Computed values

We ran r²SCAN+rVV10 on Zn4BeS5 (I-4) and found that its density is 3.93 g/cm³, its energy above competing phases is 8 meV/atom and its cohesive energy is 3.62 eV/atom. We ran r2SCAN on CuGeAsSe (Pca21) and found that its density is 5.54 g/cm³, its energy above competing phases is 7 meV/atom and its cohesive energy is 3.48 eV/atom. When Y4Rh7As6 (Im-3m) is calculated with r2SCAN, the density is 8.67 g/cm³, the energy above competing phases is 8 meV/atom, the cohesive energy is 5.32 eV/atom and the states at Fermi level is 0.40 per eV per atom. We ran r2SCAN on Ba6Au3In (Amm2) and found that its density is 6.53 g/cm³, its energy above competing phases is 54 meV/atom, its cohesive energy is 3.05 eV/atom and its states at Fermi level is 0.90 per eV per atom. We ran r2SCAN on Mn3Fe5 (Cmmm) and found that its density is 7.47 g/cm³, its energy above competing phases is 83 meV/atom, its cohesive energy is 4.04 eV/atom and its states at Fermi level is 0.63 per eV per atom. Experimentally, ErSi (Cmcm) has a density of 7.852 g/cm³ (TlI type, X-ray). When erbium monosilicide (Cmcm) is calculated with r2SCAN, the density is 7.79 g/cm³, the energy above competing phases is -69 meV/atom and the states at Fermi level is 0.45 per eV per atom. We ran r2SCAN on TaCo2Al5 (I4/mmm) and found that its density is 6.68 g/cm³, its energy above competing phases is 25 meV/atom, its cohesive energy is 4.85 eV/atom and its states at Fermi level is 0.14 per eV per atom. In the lab, Ca5Si3 (I4/mcm) shows a density of 2.22 g/cm³ (Cr5B3 type, single crystal, X-ray density). When Ca5Si3 (I4/mcm) is calculated with r2SCAN, the density is 2.19 g/cm³, the energy above competing phases is -4 meV/atom, the cohesive energy is 3.62 eV/atom and the states at Fermi level is 0.25 per eV per atom. When murdochite-type Mg6MnO8 is calculated with r2SCAN, the density is 3.73 g/cm³, the energy above competing phases is -13 meV/atom and the cohesive energy is 5.24 eV/atom. We ran r2SCAN on TiV2 (P-3m1) and found that its density is 5.49 g/cm³, its energy above competing phases is 31 meV/atom, its cohesive energy is 4.66 eV/atom and its states at Fermi level is 1.23 per eV per atom. We ran r²SCAN+U on La3FeO6 (Cmc21) and found that its density is 5.94 g/cm³ and its energy above competing phases is 10 meV/atom. When Mg2VO3 (Immm) is calculated with r²SCAN+U, the density is 4.27 g/cm³ and the energy above competing phases is 5 meV/atom. As measured, AlO(OH) (Pnma) has a density of 3.44 g/cm³ (diaspore, single crystal). When diaspore (aluminum oxyhydroxide) is calculated with r2SCAN, the density is 3.38 g/cm³, the energy above competing phases is -21 meV/atom and the cohesive energy is 5.40 eV/atom. We ran r²SCAN+U on gadolinium cuprate (I4/mmm) and found that its density is 8.20 g/cm³ and its energy above competing phases is 8 meV/atom. We ran r2SCAN on Ba3MgO4 (Amm2) and found that its density is 5.25 g/cm³, its energy above competing phases is 226 meV/atom and its cohesive energy is 4.99 eV/atom. When FeNi4Zn3 (P4/mmm) is calculated with r2SCAN, the density is 8.75 g/cm³, the energy above competing phases is 17 meV/atom, the cohesive energy is 3.66 eV/atom and the states at Fermi level is 0.43 per eV per atom. We ran r2SCAN on La2Ru5B4 (Fmmm) and found that its density is 8.68 g/cm³, its energy above competing phases is 44 meV/atom, its cohesive energy is 6.32 eV/atom and its states at Fermi level is 0.61 per eV per atom. We ran r2SCAN on AgRhS2 (P21/m) and found that its density is 5.90 g/cm³, its energy above competing phases is -28 meV/atom and its cohesive energy is 4.02 eV/atom. When CdSbAs (C2) is calculated with r²SCAN+rVV10, the density is 6.11 g/cm³, the energy above competing phases is 28 meV/atom and the cohesive energy is 2.46 eV/atom. When Ge4SiS6 (Cc) is calculated with r²SCAN+rVV10, the density is 3.26 g/cm³, the energy above competing phases is 123 meV/atom and the cohesive energy is 3.89 eV/atom. When Ca3Pd4Si4 (Immm) is calculated with r2SCAN, the density is 5.50 g/cm³, the energy above competing phases is 100 meV/atom, the cohesive energy is 4.49 eV/atom and the states at Fermi level is 0.47 per eV per atom. When CsCl-type CaPd (Pm-3m) is calculated with r2SCAN, the density is 5.66 g/cm³, the energy above competing phases is 10 meV/atom, the cohesive energy is 3.76 eV/atom and the states at Fermi level is 0.32 per eV per atom. We ran r2SCAN on Ti2GaC MAX phase (P63/mmc) and found that its density is 5.41 g/cm³, its energy above competing phases is -18 meV/atom, its cohesive energy is 5.80 eV/atom and its states at Fermi level is 0.31 per eV per atom. We ran r2SCAN on Gd3YO6 (R-3) and found that its density is 7.00 g/cm³, its energy above competing phases is 15 meV/atom and its cohesive energy is 7.06 eV/atom. We ran r²SCAN+U on lithium nickel silicate (Pmn21) and found that its density is 3.42 g/cm³ and its energy above competing phases is 34 meV/atom. When CaMnTi8(PO4)12 (R-3) is calculated with r²SCAN+U, the density is 2.99 g/cm³ and the energy above competing phases is 0 meV/atom. We ran r2SCAN on Ba2Ru3O10 (C2/m) and found that its density is 6.29 g/cm³, its energy above competing phases is 24 meV/atom, its cohesive energy is 5.13 eV/atom and its states at Fermi level is 0.32 per eV per atom. We ran r2SCAN on RbBSe3 (P21/c) and found that its density is 4.00 g/cm³, its energy above competing phases is -1 meV/atom and its cohesive energy is 3.57 eV/atom. We ran r2SCAN on MgBeSe2 (I-42d) and found that its density is 3.72 g/cm³, its energy above competing phases is 44 meV/atom and its cohesive energy is 3.80 eV/atom. When BiV5O10 (P1) is calculated with r²SCAN+U, the density is 5.67 g/cm³ and the energy above competing phases is 9 meV/atom. When NbAg2 (P6/mmm) is calculated with r2SCAN, the density is 9.97 g/cm³, the energy above competing phases is 252 meV/atom, the cohesive energy is 3.79 eV/atom and the states at Fermi level is 0.24 per eV per atom. We ran r2SCAN on TiRh2Cu (P4/mmm) and found that its density is 9.80 g/cm³, its energy above competing phases is 10 meV/atom, its cohesive energy is 5.44 eV/atom and its states at Fermi level is 0.96 per eV per atom.